Computed values

| Compound | System | Method | Remark | Infrared intensity (per cell, field normal to the surface) [km/mol] |
|---|---|---|---|---|
| OH-terminated α-cristobalite SiO2(101) with 4.9 single Si-OH groups per nm² | band of the C-O stretch of O bonded to C and Hf (mixed with the Si-O stretch of O bonded to Hf and Si; the lower in wavenumber of 2 such; one mode per cell) at the reacting site after the step O-HfCl3* + iPrOH → O-HfCl2(OiPr)* + HCl (earlier: HfCl4 binds at O-H and loses Cl as HCl), 1.6 nm² surface cell | r2SCAN+rVV10 | not checked against measurements; the product may have lower forms | 250 |